Calculations on Sr2H2BrI in P4mm, no. 99 with DFT-LDA yield a calculated smallest direct gap of 3.012 eV. With HSE06 hybrid DFT, we obtain for SrPbWMoO8 in I-4, no. 82 (fixed BaSrWMoO8 cell) a calculated smallest direct gap of 4.976 eV.